DFT results

| Crystal | Symmetry | System | Functional | Remark | Result |
|---|---|---|---|---|---|
| hexagonal MoP | P-6m2 | Cr diffusion by exchange with a vacancy, replacing molybdenum, with a molybdenum-site vacancy as its partner | DFT (r2SCAN) | - | Bader atomic charge of chromium in the transition-state configuration 0.91 e; magnetic moment of Cr at the transition state 1.52 μ_B; defect relaxation volume in the saddle-point configuration 1.1 Å³; d$_{min}$(Cr-P) at the TS 2.39 Å |
| Al(C2H5)2(dmap) adsorbed on Al-terminated Ni2Al3(10-11) | - | dmap: 1-dimethylamino-2-propoxide | optB88-vdW//rev-vdW-DF2 | the same calculation in rev-vdW-DF2 missed its lab check on binding energies | adsorption Gibbs free energy ΔG$_{ads}$(T, p) at T = 200 °C and p = 10 Pa, harmonic approximation -0.62 eV; adsorption Gibbs free energy ΔG$_{ads}$(T, p) at T = 300 °C and p = 10 Pa, harmonic approximation -0.33 eV; adsorption Gibbs free energy ΔG$_{ads}$(T, p) at T = 400 °C and p = 10 Pa, harmonic approximation -0.04 eV |
| Ru(10-10) with 4.4 F/nm² on the terrace | - | etch step *RuO + *F → RuOF(g) (the Ru is an adatom, and takes F from the terrace), surface unit cell of 0.92 nm² | RPBE//r2SCAN+rVV10 | not checked against measurements; its electronic state is in doubt; r2SCAN+rVV10's magnetism here may be an artefact; the open-shell product is less sure | energy change of reaction through to fully separated products 4.01 eV; desorption energy of the product molecule 3.91 eV; desorption energy of the gas-phase product from its most stable adsorbed configuration found 4.60 eV |
| gallium zinc oxide (amorphous, 1 Ga per 5 Zn) | - | O atom (bonded to 2 Ga and 1 Zn; 3.01 Å from the defect) at an O vacancy holding one H (charge -1; as H on metal; the missing O was bonded to 2 Ga and 1 Zn; nearest metals Ga at 1.4 Å, Ga at 1.6 Å, Zn at 1.7 Å, Zn at 3.2 Å and Zn at 3.3 Å) | HSE06 on r2SCAN geometries | such values missed their lab check; a learned potential made the glass; it may ionize in a larger cell; metals trap two of the electrons, and in HSE06 such forms are almost never as stable as charge +1 | ¹⁷O quadrupolar coupling constant C_Q 5.26 MHz |
| MgO | - | point defect Ni$_{\mathrm{Mg}}$, total magnetic moment 0 μB for q = +2 and 1 μB for q = +1 | hybrid DFT (HSE06) | such values missed their lab check | structural relaxation energy of the q = +2 state from the atomic positions of the q = +1 state 1.31 eV; S$_{HR}$ in charge state +2, from the geometry of charge state +1 19; effective phonon frequency ħΩ for charge state +2 in the +2/+1 configuration coordinate diagram 62 meV; structural relaxation energy of the q = +1 state from the atomic positions of the q = +2 state 1.43 eV; S$_{HR}$ in charge state +1, from the geometry of charge state +2 22; effective phonon frequency ħΩ for charge state +1 in the +2/+1 configuration coordinate diagram 60 meV |
| anatase TiO$_{2}$ co-doped with 1 Y and 1 Sb on Ti sites per 16 formula units | - | minimum-energy configuration among those examined, at zero applied stress | DFT (LDA) | the same calculation in r2SCAN+rVV10 missed its lab check; the rutile cell can't hold a distortion that may lower it; these methods wrongly put other TiO2 phases below rutile | energy difference ΔE relative to the rutile structure -8.2 meV per formula unit |
| acetic acid adsorbed on α-cristobalite SiO2(101) with 4.9 Si-H per nm² | - | coverage 0.61 per nm², reacted: C2H5O2 (with H from the surface, on Si) | RPBE-D3//r2SCAN+rVV10 | not checked against measurements; other products may be lower | reactive chemisorption energy, gas-phase reference (negative = exothermic) -1.12 eV |
| the reaction SiCl2F* → SiCl2* + F* on Si/Ti-terminated C54-TiSi2(131) (axes a < b < c) | - | - | harmonic transition-state theory on RPBE//rev-vdW-DF2 | no saddle, as the path falls straight to the products; further bonds break past the saddle | log10(k$_{1}$/s⁻¹), forward step, T = 200 °C 11.5; log10(k$_{1}$/s⁻¹), forward step, T = 300 °C 11.8; log10(k$_{1}$/s⁻¹), forward step, T = 400 °C 11.9; base-10 logarithm of the per-site reverse rate constant in s⁻¹ at 300 °C and unit coverages 4.0 |
| GaN | - | (Li$_{\mathrm{Ga}}$ + H$_{\mathrm{i}}$) complex, charge +1, spin 1, about Cs symmetry, nucleus: H with 1 N at 1.02 Å, part of the defect, 2.79 Å from the atom with the most spin | r2SCAN on HSE06 geometries | - | ¹H isotropic hyperfine coupling constant 0.32 MHz; ¹H anisotropic hyperfine constant b (A∥ = a + 2b) 1.15 MHz; atomic spin population (Voronoi partitioning) 0.002 electrons |
| α-As$_{2}$Te$_{3}$ | - | point defect Ag$_{\mathrm{i}}$, chemical potentials referenced to the elemental phases | hybrid DFT (HSE06) | a lower state may be missing; not checked against measurements | formation energy ΔE$_{f}$ with the Fermi level at the center of the bandgap 0.39 eV; lowest-formation-energy charge state at midgap 1 e; formation energy at the VBM for charge state +1 0.02 eV |
| reaction HCOOH* → HCO* + OH* on Ir(111) precovered with 1.9 (MeCp) per nm² | - | 1.61 nm² surface supercell | harmonic transition-state theory on optB88-vdW//rev-vdW-DF2 | the same calculation in rev-vdW-DF2 missed its lab check on clean surfaces' barriers | log10(k$_{1}$/s⁻¹), forward step, T = 200 °C 8.4; log10(k$_{1}$/s⁻¹), forward step, T = 300 °C 8.9; log10(k$_{1}$/s⁻¹), forward step, T = 400 °C 9.3; base-10 logarithm of the per-site reverse rate constant in s⁻¹ at 300 °C and unit coverages 8.9 |
| clean hexagonal 4H-SiC(11-20) | - | N atom (bonded to 2 C, and to Si of the surface) of intact adsorbed pyridine, surface coverage 0.93 nm⁻² | PBEsol ΔSCF on r2SCAN+rVV10 geometries | not checked against measurements | N 1s CLS relative to N bonded to 2 C in gas-phase pyridine -1.57 eV |
| beta-Ga$_{2}$O$_{3}$ | - | point defect Co$_{\mathrm{Ga}}$, charge 0, on the Ga site with 6 O at 1.94 to 2.07 Å, atom: Ga with 4 O at 1.84 to 1.88 Å, 3.4 Å from the defect | r2SCAN ΔSCF | such values missed their lab check, which had only other elements; the ground state's spin is unsure | ΔE$_{B}$(Ga 2p) relative to the same site in the perfect lattice 0.02 eV; Ga 2p XPS chemical shift vs. the mean of all gallium sites in the defect-free crystal 0.06 eV; Ga 2p initial-state CLS vs. the equivalent site in defect-free bulk 0.05 eV; final-state contribution to the Ga 2p core-level shift relative to the same site in the perfect crystal -0.03 eV |
| the gas-phase dissociative electron attachment e⁻ + YCp2Br → YCp2⁻ + Br | - | - | B2GP-PLYP-D3(BJ)//ωB97X-D3(BJ) | not checked against measurements | 0 K thermochemical limit for the reaction 4.68 eV |
| the reaction Rh(acac)2* + O* → Rh(CH3C(O)CHC(CH2)O)(acac)* + OH* on Rh(100) | - | acac: acetylacetonate | r2SCAN+rVV10//rev-vdW-DF2 | the same calculation in rev-vdW-DF2 missed its lab check | E$_{TS}$ − E$_{IS}$, with the reactants adsorbed separately as the initial state 0.81 eV |
| *SiI$_{3}$CH$_{3}$ → *SiI$_{2}$CH$_{3}$ + *I over Mo(110) | - | - | harmonic transition-state theory on r2SCAN+rVV10//rev-vdW-DF2 | the same calculation in rev-vdW-DF2 missed its lab check on barriers; it probably has a faster way to split; no saddle, as the path falls straight to the products; a reactant or product has no intact minimum; further bonds break past the saddle | base-10 logarithm of the per-site reverse rate constant in s⁻¹ at 300 °C and unit coverages -10.5 |